Computed values

formula; space group; case; method; computed band-gap energy [eV]
ScInAsCl; R3m; at a pressure of 8 GPa; GW (G0W0 from PBE); 1.28
LaH2F; P6/mmm; -0.8% [11-20] uniaxial strain; HSE06@PBE; 3.21
RbSbF6; R-3; on the lattice of CsSbF6; PBE0@PBE; 8.18
Pd3Au; I4/mmm; -; GGA-PBE; 0.00